Computed values

AlH(CH₃)₂Cl adsorbed on the Al/Co termination of CoAl(110) / r2SCAN+rVV10//rev-vdW-DF2 (remark: the same calculation in rev-vdW-DF2 missed its lab check; some starts fell apart, so it may be short-lived; the slab's lower magnetic state isn't used) / formation energy (reference phases: Al(s), CH₄(g), HCl(g), H₂(g)) -2.06 eV
α-Al₂O₃, vacant O lattice site, neutral charge state, isotropic average / r2SCAN + T-matrix and Boltzmann transport (remark: this method missed its lab check; a lower structure may have been missed; this charge state may not be the stable one) / k_L (300 K, defect conc. 1e17 cm⁻³) 39.5 W/mK / phonon thermal conductivity at 300 K and a defect density of 1 × 10¹⁸ cm⁻³ 39.5 W/mK / lattice thermal conductivity at 300 K for a defect concentration of 1 × 10¹⁹ cm⁻³ 39.0 W/mK / κ_latt(300 K) at a defect concentration of 1×10²⁰ cm⁻³ 35.4 W/mK / lattice thermal conductivity κ_L (300 K, 1e21 defects/cm³) 23.4 W/mK